{"compound": "clean α-Al2O3(0001) slab", "system": "S atom (bonded to C, and to Al of the surface) of intact adsorbed COS, adsorbed at an areal density of 0.73/nm²", "method": "HSE06 ΔSCF on r²SCAN+rVV10 geometries", "remark": "not checked against measurements", "core-level S 2p3/2 binding-energy shift (relative to S bonded to C in gaseous COS) [eV]": -2.53}